Task: estimate the DFT-PBEsol result for BaCaMg2Au4Sn2 (C222).
Answer: longitudinal wave velocity of the polycrystalline aggregate 3.220 km s⁻¹, polycrystalline transverse sound velocity 1.422 km s⁻¹ and Debye temperature from elastic constants 166.2 K

Task: estimate the DFT-PBEsol result for LaNiRh (Imma).
Answer: longitudinal wave velocity of the polycrystalline aggregate 4.365 km s⁻¹, polycrystalline transverse sound velocity 1.970 km s⁻¹ and Debye temperature from elastic constants 257.7 K